Calculated properties

r2SCAN+U gives TaNbV2O6 (space group No. 146) a n(Ta 5d) per atom summed over filled states of 2.5, a normalized first moment of the occupied Ta 5d projected density of states about the VBM of -6.94 eV, a n(Nb 4d) per atom summed over filled states of 3.2, a normalized first moment of the occupied Nb 4d projected density of states about the VBM of -3.71 eV, a n(V 3d) per atom summed over filled states of 3.5 and a normalized first moment of the occupied V 3d projected density of states about the VBM of -2.23 eV.
r2SCAN predicts that Ca2TaPt4Ga3 (space group No. 115) has a n(Ta 5d) per atom summed over filled states of 4.0, a band center ε_5d − EF of occupied Ta states of -2.90 eV, a n(Pt 5d) per atom summed over filled states of 9.0, a band center ε_5d − EF of occupied Pt states of -3.94 eV, a n(Ga 4s) per atom summed over filled states of 1.3 and a band center ε_4s − EF of occupied Ga states of -7.04 eV.
r2SCAN+rVV10 predicts that Cs4Tl3AgBr8 (space group No. 166) has a n(Cs 5p) per atom summed over filled states of 6.0, a normalized first moment of the occupied Cs 5p projected density of states about the VBM of -7.30 eV, a n(Tl 6s) per atom summed over filled states of 2.0, a normalized first moment of the occupied Tl 6s projected density of states about the VBM of -3.37 eV, a n(Tl 6p) per atom summed over filled states of 0.8 and a n(Ag 4d) per atom summed over filled states of 10.
r2SCAN+rVV10 predicts that Cs2(OH)Br (space group No. 11) has a n(Br 4p) per atom summed over filled states of 5.8 and a normalized first moment of the occupied Br 4p projected density of states about the VBM of -1.26 eV.
r2SCAN gives Zr3Ru3Ge2Si (space group P-62m) a n(Ge 4p) per atom summed over filled states of 3.0, a band center ε_4p − EF of occupied Ge states of -3.50 eV, a n(Si 3p) per atom summed over filled states of 2.7 and a band center ε_3p − EF of occupied Si states of -4.30 eV.
r2SCAN gives TaVGe (space group No. 129) a n(Ge 4p) per atom summed over filled states of 3.1 and a band center ε_4p − EF of occupied Ge states of -4.23 eV.
r2SCAN predicts that Cs2K2B10O17 (space group No. 15) has a n(O 2p) per atom summed over filled states of 4.9 and a normalized first moment of the occupied O 2p projected density of states about the VBM of -3.13 eV.
r2SCAN+U gives Zn4Ni5Te3O18 (space group C2/c) a n(Te 5p) per atom summed over filled states of 1.2, a normalized first moment of the occupied Te 5p projected density of states about the VBM of -6.03 eV, a n(O 2p) per atom summed over filled states of 5.2 and a normalized first moment of the occupied O 2p projected density of states about the VBM of -3.27 eV.
r2SCAN+U gives K3AcPu2O9 (space group No. 5) a n(K 3p) per atom summed over filled states of 5.9, a normalized first moment of the occupied K 3p projected density of states about the VBM of -12.51 eV, a n(Ac 6d) per atom summed over filled states of 1.1, a normalized first moment of the occupied Ac 6d projected density of states about the VBM of -2.53 eV, a n(Ac 5f) per atom summed over filled states of 0.5 and a normalized first moment of the occupied Ac 5f projected density of states about the VBM of -1.97 eV.
r2SCAN gives Rb2SbF5 (space group No. 63) a n(F 2p) per atom summed over filled states of 5.7 and a normalized first moment of the occupied F 2p projected density of states about the VBM of -3.17 eV.
r2SCAN gives LaPtSnH2 (space group No. 194) a n(Sn 5s) per atom summed over filled states of 1.4, a band center ε_5s − EF of occupied Sn states of -7.55 eV, a n(Sn 5p) per atom summed over filled states of 2.8, a band center ε_5p − EF of occupied Sn states of -2.54 eV, a n(H 1s) per atom summed over filled states of 1.1 and a band center ε_1s − EF of occupied H states of -5.65 eV.
r2SCAN+rVV10 gives C8H10N4NiO6 (space group No. 14) a n(Ni 3d) per atom summed over filled states of 8.3, a normalized first moment of the occupied Ni 3d projected density of states about the VBM of -1.15 eV, a n(C 2p) per atom summed over filled states of 2.6, a normalized first moment of the occupied C 2p projected density of states about the VBM of -5.36 eV, a n(O 2p) per atom summed over filled states of 4.8 and a normalized first moment of the occupied O 2p projected density of states about the VBM of -3.91 eV.
r2SCAN gives Na4Ge2S5 (space group No. 2) a n(Ge 4s) per atom summed over filled states of 1.2, a normalized first moment of the occupied Ge 4s projected density of states about the VBM of -9.28 eV, a n(Ge 4p) per atom summed over filled states of 2.3, a n(S 3p) per atom summed over filled states of 4.9 and a normalized first moment of the occupied S 3p projected density of states about the VBM of -1.77 eV.
r2SCAN+rVV10 gives LaIn3Se6 (space group No. 11) a n(Se 4p) per atom summed over filled states of 4.5 and a normalized first moment of the occupied Se 4p projected density of states about the VBM of -2.28 eV.
r2SCAN+rVV10 predicts that RbSr2SbCl8 (space group P2/m) has a n(Rb 4p) per atom summed over filled states of 6.0, a normalized first moment of the occupied Rb 4p projected density of states about the VBM of -8.82 eV, a n(Sb 5s) per atom summed over filled states of 2.0, a normalized first moment of the occupied Sb 5s projected density of states about the VBM of -6.99 eV, a n(Sb 5p) per atom summed over filled states of 1.9 and a n(Cl 3p) per atom summed over filled states of 5.7.
r2SCAN predicts that Ca2La2Rh3 (space group No. 166) has a n(La 5d) per atom summed over filled states of 2.3, a band center ε_5d − EF of occupied La states of -2.28 eV, a n(La 4f) per atom summed over filled states of 0.2, a band center ε_4f − EF of occupied La states of -1.82 eV, a n(Rh 4d) per atom summed over filled states of 8.5 and a band center ε_4d − EF of occupied Rh states of -2.04 eV.
r2SCAN gives half-Heusler LiCdAs (space group F-43m) a n(Cd 4d) per atom summed over filled states of 10, a normalized first moment of the occupied Cd 4d projected density of states about the VBM of -8.85 eV, a n(As 4s) per atom summed over filled states of 1.8, a normalized first moment of the occupied As 4s projected density of states about the VBM of -10.77 eV, a n(As 4p) per atom summed over filled states of 4.8 and a normalized first moment of the occupied As 4p projected density of states about the VBM of -2.43 eV.
r2SCAN+rVV10 gives Tl3AgS2 (space group No. 12) a n(Tl 6s) per atom summed over filled states of 1.7, a normalized first moment of the occupied Tl 6s projected density of states about the VBM of -4.76 eV, a n(Tl 6p) per atom summed over filled states of 1.1, a n(Ag 4d) per atom summed over filled states of 9.8, a normalized first moment of the occupied Ag 4d projected density of states about the VBM of -3.35 eV and a n(S 3p) per atom summed over filled states of 4.7.
r2SCAN predicts that BaGaNbO5 (space group No. 15) has a n(Ba 5p) per atom summed over filled states of 5.9, a normalized first moment of the occupied Ba 5p projected density of states about the VBM of -9.81 eV, a n(Ga 4s) per atom summed over filled states of 0.5, a normalized first moment of the occupied Ga 4s projected density of states about the VBM of -5.40 eV, a n(Ga 4p) per atom summed over filled states of 0.8 and a normalized first moment of the occupied Ga 4p projected density of states about the VBM of -3.08 eV.
r2SCAN+rVV10 predicts that K2Dy2NpSe6 (space group C2/m) has a n(Se 4p) per atom summed over filled states of 4.7 and a normalized first moment of the occupied Se 4p projected density of states about the VBM of -1.52 eV.
r2SCAN+U predicts that BaCoRuO5 (space group No. 2) has a n(Ba 5p) per atom summed over filled states of 5.9, a normalized first moment of the occupied Ba 5p projected density of states about the VBM of -11.15 eV, a n(Co 3d) per atom summed over filled states of 6.9, a normalized first moment of the occupied Co 3d projected density of states about the VBM of -4.79 eV, a n(Ru 4d) per atom summed over filled states of 5.5 and a normalized first moment of the occupied Ru 4d projected density of states about the VBM of -4.48 eV.
r2SCAN gives Ta4Rh5Sb5 (space group No. 82) a n(Sb 5p) per atom summed over filled states of 3.5 and a normalized first moment of the occupied Sb 5p projected density of states about the VBM of -3.27 eV.
r2SCAN predicts that Cu4SiP10 (space group No. 160) has a n(Cu 3d) per atom summed over filled states of 9.7, a band center ε_3d − EF of occupied Cu states of -3.29 eV, a n(Si 3p) per atom summed over filled states of 2.6, a band center ε_3p − EF of occupied Si states of -4.42 eV, a n(P 3p) per atom summed over filled states of 3.5 and a band center ε_3p − EF of occupied P states of -4.90 eV.
r2SCAN+rVV10 predicts that MgTe (space group No. 87) has a n(Te 5s) per atom summed over filled states of 1.9, a normalized first moment of the occupied Te 5s projected density of states about the VBM of -9.94 eV, a n(Te 5p) per atom summed over filled states of 5.4 and a normalized first moment of the occupied Te 5p projected density of states about the VBM of -1.40 eV.